{"formula": "Pd4Au3In", "sg": "I4/mmm", "xc": "r2SCAN meta-GGA", "ħω_p [eV]": 4.5, "RMS Fermi speed [×10⁶ m/s]": 0.84, "electron–phonon coupling-weighted log-average phonon energy ħω_log [meV]": 11, "ħω̄_2 [meV]": 13, "λ⟨ω²⟩ [meV²]": 15, "phonon energy at 50% of the integrated e-ph coupling strength λ [meV]": 12}
{"formula": "FeNi3", "sg": "Pmmn", "xc": "DFT (PBEsol)", "Drude plasma energy ħω_p in the majority-spin channel [eV]": 4.9, "N(E_F) for majority spin [per eV per atom]": 0.16, "electron-phonon coupling strength in the majority-spin channel": 0.068, "majority-spin transport electron-phonon coupling constant": 0.067, "spin-resolved plasma frequency (minority channel) [eV]": 1.8, "minority-spin density of states at the Fermi level [per eV per atom]": 0.78}